First-principles data

1. Rh2O3(II)-type aluminum oxide, vanadium-on-Al substitution, site fraction 1/16: GGA-PBEsol (remark: doubtful: two programs disagree under PBEsol) max. atomic spin moment ms 1.545 μB
2. GdMnO3 [Pnma], (001) surface, 10.6 Å film: r²SCAN (remark: not the ground state) max. atomic spin moment ms 6.937 μB
3. hexagonal La₃TiAlS₇ [P6₃]: r²SCAN+rVV10 max. atomic spin moment ms 1.310 μB
4. Ra2MnF6 [P-3m1], neutral Ra vacancy, 27-atom cell: r²SCAN (remark: doubtful: the cell's symmetry or starting geometry may have kept it from a lower structure) max. atomic spin moment ms 4.032 μB